Calculated properties

Crystal, Space group, Case, Method, Remark, Result
amorphous TiO2 with 4.1 OH/nm², -, "HfCl4 adsorbed on a full inhibitor layer of butylphosphonic acid (bound by BuPO3H2 + OH* → PC4H10O3* + H2O; 3.4 per nm²), less one molecule per cell,, supercell area of 1.46 nm²", ωB97M-V//r2SCAN+rVV10, not checked against measurements; a better pose may have been missed; one patch of a glass that a learned potential made; the reference layer relaxed to a lower form, molecular adsorption energy (negative if bound) -1.46 eV
Ni3Mg2P, "R-3m, No. 166", "J ⟂ [11-20] within the (0001) surface plane, single crystal, Fuchs-Sondheimer-type diffuse surfaces with p = 0", r2SCAN + a Boltzmann size-effect model, not checked against measurements; its bulk resistivity comes from a calculation that missed its lab check, square-wire resistivity at 295 K (5 nm wide) 61.8 μΩ cm; square-wire resistivity at 295 K (10 nm wide) 43.1 μΩ cm; square-wire resistivity at 295 K (20 nm wide) 33.8 μΩ cm
reaction Ru(EtCp)2* → Ru(cyclo[C(CHCH3)CHCHCHCH])(EtCp)* + H* on Ru(0001) precovered with 5.0 O per nm², -, A = 1.59 nm², r2SCAN+rVV10//rev-vdW-DF2, "the same calculation in rev-vdW-DF2 missed its lab check on clean surfaces' barriers; the barrier may be too high, as the path starts above the reactants' lowest state; any barrier to entering the layer is left out", energy of the transition state relative to the gas-phase reactant -1.11 eV
"Ba–La pair (neutral atoms, isolated)", -, "lowest-energy electronic solution found, classical scattering integral over the repulsive part of the pair potential, energy as ECM", scalar-relativistic MP2, not checked against measurements, momentum-transfer cross section (at 100 eV) 6.85 Å²; momentum-transfer cross section (at 300 eV) 4.16 Å²
wz-GaN with a cation-site Lu concentration of 33.3%, -, "σ = 0, Ga32Lu16N48 SQS (one configuration), homogeneous P reversal, wurtzite → h-BN-like → inverted wurtzite", DFT-LDA, not checked against measurements, "switching barrier 221.9 meV per formula unit; energy of the reversed state relative to the start, with the dopants left in place 1.5 meV per formula unit; spontaneous polarization (half the charge switched along c) 113.8 μC/cm²"
gaseous Se(SiMe3)Cl, -, name: chloro(trimethylsilyl)selenium, binary-encounter-Bethe (BEB) theory on Hartree-Fock orbitals with an ωB97M-V threshold, not checked against measurements, total electron-impact ionization cross section at 70 eV 18.9 Å²; total electron-impact ionization cross section at 100 eV 18.0 Å²; total electron-impact ionization cross section at 200 eV 13.8 Å²; total electron-impact ionization cross section at 500 eV 7.87 Å²; total electron-impact ionization cross section at 1000 eV 4.71 Å²
amorphous Ga-Zn-O with Ga:Zn = 5:1, -, "Ga atom (neighbours O at 1.82, 1.89, 1.91 and 1.92 Å; nearest metal Ga at 3.11 Å; 1.91 Å from the defect) at an O vacancy (charge +2; the missing O was bonded to 4 Ga; nearest metals Ga at 1.9 Å, Ga at 2.1 Å, Ga at 2.2 Å, Ga at 2.4 Å and Ga at 3.6 Å)", HSE06 on r2SCAN geometries, such values missed their lab check; a learned potential made the glass, quadrupole coupling C_Q of ⁷¹Ga -21.5 MHz; field-gradient asymmetry η 0.31
amorphous Al2O3 with 7.2 OH groups/nm², -, "C atom (bonded to 2 H, O and C) of intact adsorbed EtOH, at a coverage of 0.90/nm²", PBEsol ΔSCF on r2SCAN+rVV10 geometries, "not checked against measurements; one small patch, and a learned potential made the glass; the surface is metastable, as it has a lower form", "core-level C 1s binding-energy shift (relative to C bonded to 2 H, O and C in gaseous EtOH) 0.19 eV"
gaseous thiophene, -, "C atom (bonded to H, C and S; one of 2 alike), free molecule", PBEsol ΔSCF on r2SCAN+rVV10 geometries, -, "core-level C 1s binding energy (from the vacuum level, calibrated to one measured line) 290.82 eV; core-level C 1s binding-energy shift (relative to C bonded to 4 H in gaseous CH4) -0.02 eV"
OsSi, "Pm-3m, No. 221", "osmium atoms randomly occupying silicon lattice sites, 6.1 defects per 100 lattice sites, i.e. 12% of the Si sublattice", DFT (PBEsol), -, shortest distance from Si to the nearest Si 2.69 Å; shortest distance from Si to the nearest Os 2.30 Å; shortest distance from Os to the nearest Os 2.45 Å
"Pca2₁ ZrO2 with 3.12% Be on cation sites, compensated by vacancies on 1.56% of O sites", -, "coherently strained (001) film, -2% biaxial, disorder represented by one Zr31BeO63 quasirandom cell, single ferroelectric domain, 1-axis long, 3-axis parallel to the fluorite-referenced polarization", r2SCAN+rVV10, not checked against measurements, elastic constant C44 81 GPa; elastic constant C55 79 GPa; elastic constant C66 130 GPa
HF adsorbed on amorphous HfO2 with 6.7 F per nm², -, "coverage 0.84 × 10¹⁴ cm⁻², molecular state", rev-vdW-DF2//r2SCAN+rVV10, "not checked against measurements; one small patch, and a learned potential made the glass; the surface is metastable, as it has a lower form; at best metastable, as a reacted form is lower in r2SCAN+rVV10; a bond of the surface opens", adsorption energy (negative if bound) -0.99 eV
clean molybdenum (110) surface, -, "reaction Mo(NtBu)2(NMe2)2 → Mo(NtBu)2(NMe2)* + NMe2* (Mo(NtBu)2(NMe2)2 = bis(tert-butylimido)bis(dimethylamido)molybdenum) at a full inhibitor layer of butanal (bound by butanal → C4H7O* + ½ H2; 5.9 per nm²), supercell area of 1.54 nm²", optB88-vdW//r2SCAN+rVV10, "not checked against measurements; a structure isn't fully relaxed; from a constrained structure, not a true saddle", "transition-state energy (relative to the separated reactants) 4.10 eV; activation barrier (from the adsorbed state) 5.03 eV; shift of the transition-state energy by the inhibitor (inhibited less uninhibited surface, each at its best site) 8.12 eV"
beta-Ga2O3, -, "Cr replacing Ga (CrGa), 6-coordinate Ga site, mean Ga–O bond length 2.00 Å, spin-only moments 1 μB (charge +2) and 2 μB (charge +1), charge +2 in a higher-lying local minimum", HISS, may be a broken-symmetry spin state; such values missed their lab check, vertical emission energy if radiative (electron capture at charge +2) 3.30 eV
gas-phase abstraction reaction of H atoms with SiHCl3 to give SiCl3 and H2, -, -, PBE0-D3(BJ)//ωB97X-D3(BJ), the same calculation in ωB97M-V missed its lab check on activation energies, "activation enthalpy at 298 K (from separated reactants, doublet path) -0.1 kJ/mol"
oxygen interstitial defect in amorphous In-Ga-Zn oxide of metal composition In:Ga:Zn = 2:1:3, -, "at a site where it rests at charge 0 as a peroxide ion, with O bonded to Zn at 1.95 Å, Zn at 1.97 Å, Zn at 2.43 Å, and O bonded to Zn at 1.95 Å, In at 2.22 Å", hybrid DFT (HSE06), "a learned potential made the glass; not checked against measurements, and a related check on crystals missed; a single hole may be bound too weakly; one site in one model; a lower form of another sort isn't counted", effective correlation energy U -1.44 eV